Simulation summary

At the PBEsol on r2SCAN geometries level, Cu on W's site in WSi2 in I4/mmm (remark: not checked against measurements; may not be converged with the cell's size) shows a Cu impurity formation energy, referenced to bulk Cu and bulk W of 2.88 eV. At the DD-PBE0 on r2SCAN geometries level, a single In impurity atom in amorphous BN with sp² bonding (q = +2 e, Fermi level in mid-gap, arithmetic mean over the global-minimum sites of the cells) (remark: not checked against measurements; the glass is a bond-switching model; the glass settled further in some cells; charge or spin leaves the guest in some cells; this method may prefer other sites) shows an E_sol (ref. free In atom) of -0.29 eV. At the r2SCAN level, Al on P's site in MoP in P-6m2 (rich limits set by the pure elements or spontaneous vacancies, ignoring other compounds) (remark: not checked against measurements) shows a heat of solution of bulk aluminum at the Mo-rich limit of 0.36 eV and a heat of solution of bulk aluminum at the P-rich limit of 1.77 eV. According to RPBE on rescaled r2SCAN geometries, hydrogen in an interstitial position in W in Im3̄m (most favorable position, H 4-fold coordinated by W, with respect to H in gaseous H₂) has an energy of solution ΔE_sol (ZPE not included) of 1.05 eV and an energy of solution corrected for zero-point vibrations using r2SCAN frequencies of 1.18 eV. According to r2SCAN, H trapped at a vacancy of Ti in TiSi2 in Cmcm (H next to 2 Si and 2 Ti, including the vacancy's formation, H taken from H2 gas, removed Ti referred to the pure element) (remark: not checked against measurements) has an energy of solution ΔE_sol (ZPE not included) of 3.73 eV and a solution energy E_sol including zero-point energy of 3.75 eV. According to r2SCAN on r2SCAN+rVV10 geometries, one triplet O2 molecule in methylated silica glass (SiCOH) with three Si atoms per methyl group (simulation cell Si₃₀C₁₀O₅₅H₃₀) (lowest-energy solute site in one amorphous cell, centred 2.75 Å from the nearest atom of the solute-free host, minimum solute–host separation r(O–H) = 2.55 Å) (remark: not checked against measurements; the glass is a bond-switching model; the search can miss sites where the gas takes an electron or reacts) has an E(host + dissolved gas) − E(host) − E(free gas) of -0.07 eV. According to RPBE on rescaled r2SCAN geometries, the H–vacancy complex in Nb in Im3̄m (H coordinated by 5 Nb, vacancy formation energy included, H referenced to gas-phase H₂) (remark: not checked against measurements) has an energy of solution ΔE_sol (ZPE not included) of 2.08 eV and an energy of solution corrected for zero-point vibrations using r2SCAN frequencies of 2.10 eV. At the r2SCAN on r2SCAN+rVV10 geometries level, one CH4 molecule in organosilica glass (SiCOH) with equimolar CH3 and Si (model composition Si₂₂C₂₂O₃₃H₆₆) (guest in the most stable position of one cell, its centre 2.1 Å from the nearest atom of the empty glass, nearest guest–host pair H–H at 2.43 Å) (remark: not checked against measurements; the glass is a bond-switching model) shows an E(host + dissolved gas) − E(host) − E(free gas) of 0.00 eV. At the r2SCAN on r2SCAN+rVV10 geometries level, one NO molecule in densified glassy SiO₂ (lowest-energy solute site in one amorphous cell, centred 2.82 Å from the nearest atom of the solute-free host, minimum solute–host separation r(N–O) = 2.65 Å) (remark: not checked against measurements; the glass is a bond-switching model; the search can miss sites where the gas takes an electron or reacts) shows an E(host + dissolved gas) − E(host) − E(free gas) of 0.10 eV. According to r2SCAN+rVV10 on r2SCAN geometries, Sn_i in amorphous Al₂O₃ (q = +4 e, Fermi level in mid-gap, arithmetic mean over the global-minimum sites of the cells) (remark: not checked against measurements; a learned potential made the glass) has a solution energy relative to bulk Sn of 3.97 eV and an E_sol (ref. free Sn atom) of 0.59 eV. According to r2SCAN+rVV10 on r2SCAN geometries, an extra Rh atom in hydrogenated amorphous silicon carbide (SiC:H) with 42% H (charge -1, Fermi level at mid-gap, mean over cells' lowest sites) (remark: not checked against measurements; the glass is a bond-switching model) has a solution energy relative to bulk Rh of 0.50 eV and an E_sol (ref. free Rh atom) of -5.29 eV. According to r2SCAN+rVV10, one Ar atom in Si₄₄N₆₂H₂₆ supercell representing amorphous SiN:H with 20 at% H (lowest-energy solute site in one amorphous cell, centred 3.26 Å from the nearest atom of the solute-free host, minimum solute–host separation r(Ar–H) = 3.26 Å) (remark: not checked against measurements; the glass is a bond-switching model) has an E(host + dissolved gas) − E(host) − E(free gas) of -0.30 eV and a zero-point energy correction to the solution energy of 0.01 eV.